{"formula": "C on Si's site near the interface of SiO2 on 4H-SiC(11-20)", "case": "2.1 Å into the amorphous SiO2 from interface 2, at a site bonded to 4 O, Fermi level at the VBM of 4H-SiC, against graphite and Si", "xc": "HSE06 hybrid DFT", "remark": "one site in one model; includes a wider rearrangement of the stack; its rebonding leaves an atom further out short of a bond; involves a charge that breaks a bond of the interface's own; not converged with the cell's size; its depth differs with its charge; not checked against measurements", "formation energy of the defect with charge q = -2 [eV]": 11.19}
{"formula": "O(ads) on Mo(321) predosed with O to 10.8 atoms per nm²", "case": "1.67 nm² cell", "xc": "RPBE//rev-vdW-DF2", "remark": "the same calculation in rev-vdW-DF2 missed its lab check on clean surfaces", "formation energy referenced to gas-phase H2O and H2 [eV]": -0.59}
{"formula": "CF4 on GaN(0001) terminated by a 3:1 mix of NH2 and NH3 on the top Ga atoms", "case": "coverage 0.95 per nm², intact", "xc": "r2SCAN+rVV10", "remark": "not checked against measurements; the slab has an unscreened polarization field", "adsorption energy E_ads (negative = exothermic) [eV]": -0.22}
{"formula": "In dangling bond (backed by two P and one O) with added OH near the interface of Al2O3 on In-terminated InP(001)", "case": "0.3 Å into the InP from interface 2, the lower cation-terminated (001) face of InP against Al2O3", "xc": "r2SCAN meta-GGA", "remark": "one site in one model; the defect moves or rebonds away from this site; the site was built around H, so may be tight; a lower structure may be missing; the passivant also bonds to other atoms; not checked against measurements", "passivation reaction energy (negative = exothermic) with O2 and H2 molecules as reservoirs, E_F at mid-gap of InP [eV]": -3.16, "passivation energy using H2O, liberating 1/2 H2, negative when exothermic, with E_F at gap centre of InP [eV]": -0.68}
{"formula": "thermal atomic layer deposition of Cu on Cu(111) using [CuI]3, NH3 and H2, pulsed in that order", "case": "doses: 10 Pa for 2 s then 100 Pa for 10 s then 100 Pa for 10 s, with 5 s purges", "xc": "a mean-field microkinetic model on rev-vdW-DF2 (worse than guessing on published processes)", "remark": "this model missed its lab check; growth may be false or begin too cold, as the functionals may put it too far downhill; no growth of Cu; growth may be false, as a reactant would probably just condense", "net Cu growth per cycle at 100 °C [atoms/nm²]": 0.00}
{"formula": "otherwise bare InAs(110)", "case": "reaction C2H5* + H* → C2H6(g) (recombinative desorption) at two top atoms that face each other across a trough (In-C2H5 and As-H), 1.57 nm² cell", "xc": "rev-vdW-DF2//r2SCAN+rVV10", "remark": "not checked against measurements", "reaction energy to the separated products [eV]": -0.85, "reaction energy with products still adsorbed [eV]": -1.06, "desorption energy E_des (gaseous product) [eV]": 0.20}
{"formula": "In-Ga-Zn oxide (amorphous, 2:1:1 metal atomic ratio)", "case": "O atom (bonded to 2 In and 1 Ga at 1.90 to 2.07 Å), defect-free, quenched sample 8", "xc": "LAK on r2SCAN geometries", "remark": "such values missed their lab check; a learned potential made the glass", "oxygen-17 quadrupolar coupling C_Q [MHz]": 4.23}
{"formula": "gas-phase ion-pair formation e⁻ + MoCl4(thf)2 → MoCl4(thf)⁻ + THF⁺ + e⁻", "case": "thf: tetrahydrofuran", "xc": "PBE0-D3(BJ)//ωB97X-D3(BJ)", "remark": "not checked against measurements", "thermodynamic threshold (T = 0 K) [eV]": 7.27}
{"formula": "adsorbed O3 on Ru(0001) bearing 2.9 preadsorbed trimethylenemethane (tmm) units per nm²", "case": "1.02 nm² cell, tmm: trimethylenemethane", "xc": "optB88-vdW//rev-vdW-DF2", "remark": "the same calculation in rev-vdW-DF2 missed its lab check on clean surfaces; the program warned about an electronic state; includes a transfer of charge that depends on the cell, and is probably overstated; an adsorbed state may be short-lived; only a state on top of the layer, and a chemisorbed one may have been missed; it may split as it lands", "E_ads (negative if bound) [eV]": -0.94}
{"formula": "bare GaAs(110)", "case": "surface As atom (bonded to 3 Ga, and to Mg of the adsorbate; 0.2 Å below the adsorbate-free surface's top heavy atom) beside intact adsorbed MgCp2, coverage 0.74 per nm²", "xc": "r2SCAN on r2SCAN+rVV10 geometries", "remark": "partly dissociated, with a bond stretched by over 18%", "Bader charge on As in the ground state [e]": -0.97, "q_Bader(As) with the core hole (hole charge included) [e]": -0.93}
{"formula": "4H-SiC", "sg": "P63mc, #186", "case": "Ge_Si-B_C complex, 4H polytype, charge +1, spin 1, on the hexagonal site of Si and the quasi-cubic site of C, about C1 symmetry, nucleus: C with 4 Si at 1.88 to 1.90 Å, 3.04 Å from the atom with the most spin", "xc": "DD-PBE0 on HSE06 geometries", "remark": "the ground state is unsure", "isotropic ¹³C hyperfine coupling constant [MHz]": 4.94, "dipolar ¹³C hyperfine coupling constant T (A∥ = a_iso + 2T) [MHz]": 3.69, "integrated spin magnetization in the atom's Voronoi volume [electrons]": 0.080}
{"formula": "TiSi", "sg": "Pnma, #62", "case": "point defect Bi_Si", "xc": "r2SCAN meta-GGA", "remark": "not checked against measurements", "defect formation energy of dissolved Bi, chemical potentials fixed by bulk Bi and bulk Si [eV]": 3.44}
{"formula": "β-Ga2O3", "sg": "C2/m", "case": "Cd on Ga's site, octahedral Ga site, charge -1, no free-carrier scattering, 1e20 defects/cm³", "xc": "PBEsol (partly with r2SCAN force constants) + T-matrix and Boltzmann transport", "remark": "the same calculation in r2SCAN missed its lab check on dopants that give free carriers; the defect's scattering is probably a little low; the longest shear waves are probably too slow", "average defect scattering rate of 1 THz phonons from the force-constant difference alone [ns⁻¹]": 0.23}
{"formula": "fifth intermediate in the aqueous cleavage of the Si-N bond of SiF3-N(SiH3)2 (a cluster model of silicon nitride) by H2O2 (keeping its O-O bond)", "case": "3 further explicit waters, etchant at 1 mol/L, associative path; at this point: adduct", "xc": "B3LYP-D4/C-PCM", "Si-N bond distance (bond to the leaving group) [Å]": 1.968}
{"formula": "a free-standing (011) film of 8 cation layers cut from polar orthorhombic (Pca21) Hf0.5Zr0.5O2", "case": "polar axis c, Hf and Zr in alternate planes, with 2 × (O replaced by 2 F) on each face per 37 Å² cell", "xc": "r2SCAN on r2SCAN+rVV10 geometries", "remark": "not checked against measurements; includes the effect of the field from its faces' net charge; the bare film is only metastable", "reaction energy relative to the bare film per O replaced by 2 F, consuming HF and releasing H2O (negative if favorable) [eV]": -2.457}
{"formula": "one NO molecule on free-standing monolayer H-phase MoS2 with a seven-atom vacancy of one Mo and its six S neighbours", "xc": "rev-vdW-DF2 on r2SCAN+rVV10 geometries", "remark": "r2SCAN+rVV10 missed its lab check on the few such cases measured; the empty opening is metastable; one such state, which may not be the lowest", "energy relative to the free gas, dissociated and chemisorbed [eV]": -8.12}
{"formula": "OCFO* dissociation to CO2* + F* at the (100) surface of iridium", "xc": "optB88-vdW//rev-vdW-DF2", "remark": "not checked against measurements", "reaction energy at infinite separation of the adsorbed species [eV]": 0.19}
{"formula": "cubic SrTiO3 (Pm-3m) with Si on 6.25% of the Ti sites (1.0×10²¹ cm⁻³)", "case": "periodic array of neutral dopants, at the undoped r2SCAN lattice, no spin-orbit coupling", "xc": "TASK on r2SCAN geometries", "remark": "not checked against measurements", "energy of the lowest split conduction-band-edge level in the doped crystal relative to the undoped edge [eV]": 0.016, "spectral weight of the lowest CBM-derived level [%]": 85, "conduction band edge shift ΔE_c on doping (second-lowest split level) [eV]": 0.193, "spectral weight of the second-lowest CBM-derived level [%]": 11}
{"formula": "Mo atom dissolved interstitially in amorphous Zn2SiO4", "case": "charge +4, Fermi level at mid-gap, mean over cells' lowest sites", "xc": "r2SCAN+rVV10 on r2SCAN geometries", "remark": "not checked against measurements; a learned potential made the glass", "insertion energy relative to bulk Mo [eV]": 0.08}
{"formula": "In-Ga-Zn oxide (amorphous, 1:1:2 metal atomic ratio)", "case": "O atom (bonded to 1 In, 1 Ga and 2 Zn; 2.59 Å from the defect) at interstitial H (charge -1; as a hydroxyl; nearest metals Zn at 2.2 Å, In at 2.4 Å, Zn at 2.4 Å, Zn at 2.7 Å and Zn at 3.0 Å)", "xc": "HSE06 on r2SCAN geometries", "remark": "such values missed their lab check; a learned potential made the glass; it may ionize in a larger cell; metals trap two of the electrons, and in HSE06 such forms are almost never as stable as charge +1", "oxygen-17 quadrupolar coupling C_Q [MHz]": 3.80}
{"formula": "H-covered Si0.5Ge0.5(100) surface (2×1, 1 H on each dimer atom)", "case": "etch step (*Ge)(*Si)GeH2 → the surface without it + GeH2(g) (GeH2 leaving; once the site has reacted with 1 H2), at the Ge that starts bonded to H at 1.53, H at 1.54, Si at 2.39 and Ge at 2.43 Å, whose 2.39 Å bond breaks, whose 2.43 Å bond breaks, 1.22 nm² cell", "xc": "r2SCAN+rVV10", "remark": "its k-points omit Γ, so the gap may be too wide; one random arrangement of the alloy", "calculated energy gap E_g of the thin slab with its surface states prior to the reaction [eV]": 1.76, "calculated E_g (thin slab with surface states, after the step, any gaseous product desorbed) [eV]": 0.71}
{"formula": "a shorted capacitor of wurtzite Al0.67Sc0.33N (0001) between Pt(111) electrodes", "case": "8 cation planes thick, ordered alloy with zigzag chains of the rarer cation, fcc Pt strained to fit the film, abrupt single-domain model, with Ga in place of all the outermost cations at its top interface, polarized toward the top interface, at the interface that the polarization points away from", "xc": "r2SCAN+rVV10", "remark": "not checked against measurements", "area-normalised count of contacts from film aluminum to electrode platinum [per nm²]": 21.7, "min. contact length (film Al to electrode Pt) [Å]": 3.02, "average contact length d_avg from aluminum in the film to platinum in the electrode [Å]": 3.05}
{"formula": "an α-In2Se3-type monolayer of AlInSe3 (Se-Al-Se-In-Se from the bottom)", "case": "the polar form is the one with its fourfold metal below, in a form that is polar, but stacked as AbBaC, on the polar form's lattice", "xc": "r2SCAN meta-GGA", "remark": "not checked against measurements", "ΔE relative to the polar phase [meV per 5-atom cell]": -3.71}
{"formula": "polar o-Hf0.5Zr0.5O2 with 6.25% of the cations replaced by Sr and 3.12% of the O sites left vacant as compensation", "case": "clamped to the polar phase's (001) plane at +2% biaxial strain, in its own lowest orientation, one quasi-random Hf15Zr15Sr2O62 cell", "xc": "r2SCAN+rVV10", "effective coordination number of strontium": 6.2, "mean Sr bond length [Å]": 2.466, "effective coordination number of hafnium": 6.5, "mean Hf bond length [Å]": 2.131, "effective coordination number of zirconium": 6.3, "mean Zr bond length [Å]": 2.143}